DFT results

We ran PBE0-D3(BJ)//ωB97X-D3(BJ) on dissociative electron attachment to gas-phase GaBr₂I yielding GaBrI⁻ + Br (remark: not checked against measurements) and found that its thermodynamic threshold (T = 0 K) is 0.35 eV.
When the gas-phase dissociative ionization e⁻ + InCp → In⁺ + Cp + 2 e⁻ is calculated with B2GP-PLYP-D3(BJ)//ωB97X-D3(BJ) (remark: not checked against measurements), the thermodynamic threshold (T = 0 K) is 9.07 eV.
We ran ωB97M-V//ωB97X-D3(BJ) on the CoCl⁺ + O + 2e⁻ channel in electron ionization of gaseous CoOCl (remark: not checked against measurements; unsure, as CCSD(T) disagrees) and found that its thermodynamic threshold (T = 0 K) is 12.60 eV.
When the CBrI⁺ + H + 2e⁻ channel in electron ionization of gaseous CHBrI is calculated with PBE0-D3(BJ)//ωB97X-D3(BJ) (remark: not checked against measurements), the thermodynamic threshold (T = 0 K) is 12.18 eV.
When the gas-phase dissociative electron attachment e⁻ + RhMe(CO) → Rh(CO)⁻ + CH3 is calculated with CCSD(T)//ωB97X-D3(BJ) (remark: not checked against measurements; some of this molecule's thresholds have a large triples correction), the thermodynamic threshold (T = 0 K) is 0.94 eV.
We ran PBE0-D3(BJ)//ωB97X-D3(BJ) on the gas-phase dissociative electron attachment e⁻ + Ti(NEtMe) → Ti + NEtMe⁻ (remark: not checked against measurements; a ground state's spin is unsure) and found that its thermodynamic threshold (T = 0 K) is 2.59 eV.
When dissociative electron attachment to gas-phase VOF₂ yielding VOF⁻ + F is calculated with B2GP-PLYP-D3(BJ)//ωB97X-D3(BJ) (remark: not checked against measurements), the thermodynamic threshold (T = 0 K) is 4.24 eV.
We ran ωB97M-V//ωB97X-D3(BJ) on the gas-phase dissociative ionization e⁻ + MoCl3(NEtMe) → MoCl3 + NEtMe⁺ (rearranged) + 2 e⁻ (remark: not checked against measurements) and found that its thermodynamic threshold (T = 0 K) is 7.99 eV.